Relaxed structures from a DFT study of Ruddlesden-Popper Ba4Zr3O10; (001) film at +2% biaxial strain

They can include metastable forms, forms that only their symmetry keeps from distorting, and reference structures, such as a clean host or a free molecule. Many lattices were held, and may come from another functional. Learned potentials proposed many of the starting structures, and made any amorphous part.

A crystal, started in the Ruddlesden–Popper n = 3 structure (Ba4Zr3O10), relaxed in PBEsol while clamped as a (001) film:
{"group": "Cmce", "cell": {"a": 6.033, "b": 29.61, "c": 6.033}, "sites": [["Ba", "8f", 0, 0.0689, 0.0013], ["Ba", "8f", 0, 0.2031, 0.9908], ["O", "8e", 0.25, 0.0038, 0.75], ["O", "8e", 0.25, 0.1358, 0.75], ["O", "8e", 0.25, 0.1432, 0.25], ["O", "8f", 0, 0.0698, 0.4711], ["O", "8f", 0, 0.2097, 0.5314], ["Zr", "4b", 0, 0, 0.5], ["Zr", "8f", 0, 0.1405, 0.4993]]}

A crystal, started in the Ruddlesden–Popper n = 3 structure (Ba4Zr3O10), relaxed in r2SCAN+rVV10 while clamped as a (001) film:
{"group": "Cmce", "cell": {"a": 6.048, "b": 29.81, "c": 6.048}, "sites": [["Ba", "8f", 0, 0.0689, 0.0008], ["Ba", "8f", 0, 0.2032, 0.9961], ["O", "8e", 0.25, 0.0016, 0.75], ["O", "8e", 0.25, 0.1376, 0.75], ["O", "8e", 0.25, 0.1407, 0.25], ["O", "8f", 0, 0.0696, 0.4877], ["O", "8f", 0, 0.2095, 0.5134], ["Zr", "4b", 0, 0, 0.5], ["Zr", "8f", 0, 0.1402, 0.4998]]}

A crystal, started in the Ruddlesden–Popper n = 3 structure (Ba4Zr3O10), relaxed in LDA while clamped as a (001) film:
{"group": "Cmce", "cell": {"a": 5.987, "b": 29.36, "c": 5.987}, "sites": [["Ba", "8f", 0, 0.069, 0.0014], ["Ba", "8f", 0, 0.2032, 0.9907], ["O", "8e", 0.25, 0.0044, 0.75], ["O", "8e", 0.25, 0.1353, 0.75], ["O", "8e", 0.25, 0.1436, 0.25], ["O", "8f", 0, 0.0698, 0.4667], ["O", "8f", 0, 0.21, 0.5343], ["Zr", "4b", 0, 0, 0.5], ["Zr", "8f", 0, 0.1405, 0.4993]]}
